DFT results

| compound | case | functional | remark | ΔΔE_ads vs. clean surface (positive = weaker binding) [eV] |
|---|---|---|---|---|
| CH3O adsorbed on the (10-15) surface of Ru precovered with 1.2 chd per nm² | 1.69 nm² cell, chd: 1,3-cyclohexadiene | optB88-vdW//rev-vdW-DF2 | the same calculation in rev-vdW-DF2 missed its lab check on clean surfaces; the clean surface's cell may differ in width | 0.11 |